Computed values

dissociation of adsorbed CHCCH into adsorbed CHC and CH on Si-terminated hexagonal MoSi2(10-11)
functional: r²SCAN+rVV10//rev-vdW-DF2
remark: not checked against measurements
reaction energy (each species adsorbed separately): 0.21 eV

baddeleyite-type HfO2, Cr_Hf, charge -2, spin 2, about C1 symmetry, nucleus: Hf with 7 O at 2.04 to 2.28 Å, 3.48 Å from the atom with the most spin, mean of 2 alike
functional: DFT-HSE06
net spin on the atom (in its Voronoi cell): 0.004 electrons
net d spin on the atom (in its PAW sphere): 0.004 electrons

Si dangling bond (backed by three Si) near the interface of SiO2 on Si(001) under 1.5% biaxial tension, 0.9 Å into the Si from interface 2
functional: HISS
remark: one site in one model; one charge is only metastable; the same calculation in HSE06 failed its lab check
transition level above valence band of Si (+1/0): -0.10 eV
transition level above valence band of Si (0/-1): 1.20 eV

amorphous InGaZnO4 (cooled at 270 K/ps), O atom (bonded to 2 In, 1 Ga and 1 Zn at 1.85 to 2.31 Å), defect-free, quenched sample 7
functional: DFT-r2SCAN
remark: such values missed their lab check; a learned potential made the glass
quadrupole coupling C_Q of ¹⁷O: 3.72 MHz
field-gradient asymmetry η: 0.27

α-cristobalite SiO2(101) with 4.9 single silanols per nm², reaction O-Mo(NMe2)3* → O-Mo(NMe2)(NMeCH2)* + HNMe2 (hydrogen transfer between ligands; following O-H* + Mo(NMe2)4 → O-Mo(NMe2)3* + HNMe2; the grafted Mo is bonded to one O of the surface), 1.63 nm² cell
functional: ωB97M-V//r²SCAN+rVV10 with a CCSD(T) cluster correction
remark: not checked against measurements; a spin crossing wasn't calculated
activation barrier: 1.51 eV
reverse barrier (from the adsorbed products): 1.19 eV
overall barrier (largest rise from any state to a later one, desorption included): 1.51 eV

β-Si3N4(0001) with NH2 and NH coverages of 6.0 and 6.0 nm⁻², band of the N-C stretch of CH3 bonded to N (the 3rd highest in wavenumber of 3 such; 2 modes per cell) at the reacting site after the step N-H* + Hf(NEtMe)4 → N-Hf(NEtMe)3* + HNEtMe, 1.5 nm² cell
functional: r²SCAN+rVV10
remark: such values missed their lab check in r2SCAN+rVV10; the product may have lower forms
harmonic wavenumber (intensity-weighted mean): 1000 cm-1

As substitutional at the S site of freestanding single-layer 1T-ZrS2
functional: r²SCAN+rVV10
remark: such values missed their lab check
transition level above valence band (+2/+1): 0.36 eV
transition level below conduction band (+2/+1): 1.17 eV
transition level relative to the vacuum level (+2/+1): -6.44 eV
transition level above valence band (+1/-1): 0.61 eV
transition level below conduction band (+1/-1): 0.92 eV
transition level relative to the vacuum level (+1/-1): -6.19 eV

sapphire (Al2O3), B_i
functional: DD-RSH-CAM
remark: a lower state may be missing; the host's gap may be too wide; this method missed its lab check
transition level above valence band (+3/+1): 6.48 eV
transition level below conduction band (+3/+1): 3.50 eV

Ru (P63/mmc), randomly placed Al atoms on Ru sites, 6.2 per 100 lattice sites
functional: DFT-PBEsol
shortest distance from Al to the nearest Al: 2.71 Å
shortest distance from Al to the nearest Ru: 2.60 Å
shortest distance from Ru to the nearest Ru: 2.56 Å

Ge(100)-(2×1) surface made up of H–Ge–Ge–OH dimers with all OH groups on one side of the row, band of the bend of GeH bonded to three Ge (6 modes per cell) at the reacting site before the step O-H* + HfCl4 → O-HfCl3* + HCl, 1.3 nm² cell
functional: r²SCAN+rVV10
harmonic wavenumber (intensity-weighted mean): 546 cm-1
harmonic wavenumber with D in place of H: 390 cm-1

one Mo atom on free-standing monolayer 1H-MoS2 with a 21.8° tilt boundary of pentagons and heptagons, with Mo-Mo bonds, at the transition state for passing through
functional: r²SCAN+rVV10
distance from the sheet's mid-plane: 0.33 Å
Bader charge of Mo: 0.96 e
shortest Mo-S distance: 2.46 Å
shortest Mo-Mo distance: 2.50 Å
deformation energy of the sheet: 2.51 eV

Ga2O3 (amorphous), H atom (neighbours Ga at 1.71 Å (which has 4 O), Ga at 1.92 Å (3 O), Ga at 2.02 Å (5 O); nearest O at 2.31 and 2.40 Å) at an O vacancy holding one H (charge 0; as H on metal; the missing O was bonded to 4 Ga; nearest metals Ga at 1.6 Å, Ga at 2.0 Å, Ga at 2.2 Å, Ga at 2.2 Å and Ga at 3.3 Å)
functional: HSE06 on r²SCAN geometries
remark: not checked against measurements; a learned potential made the glass; it may ionize in a larger cell; this form is never the stable one in HSE06
isotropic ¹H hyperfine coupling: 80 MHz
principal ¹H hyperfine value (smallest in size): 69.0 MHz
principal ¹H hyperfine value (middle in size): 71.0 MHz
principal ¹H hyperfine value (largest in size): 100 MHz